At the r2SCAN meta-GGA level, V5Cr4Rh (P4/mmm, tetragonal) shows a mean interband ε2 from 800 to 2500 nm of 38.

At the r2SCAN meta-GGA level, Y8C3OSe3 (R-3m, rhombohedral) shows a mean interband ε2 from 800 to 2500 nm of 9.3.

According to r2SCAN meta-GGA, Pd3Ga (P4/mbm, tetragonal) has a mean interband ε2 from 800 to 2500 nm of 37.

At the r2SCAN meta-GGA level, La3Pt3Si7 (Amm2, orthorhombic) shows a mean interband ε2 from 800 to 2500 nm of 35.